First-principles data

crystal  space group  case  theory  calculated widest DOS gap near the Fermi level EF [eV]  calculated HOMO-LUMO energy gap ΔEHL [eV]
Sc2InAlO6  R3, no. 146  -  HSEsol  5.516  5.516
Sc2InGaO6  R3, no. 146  neutral In-on-Sc antisite (site 1 of 2), periodic cell with 40 atoms  GGA-PBE  2.915  2.915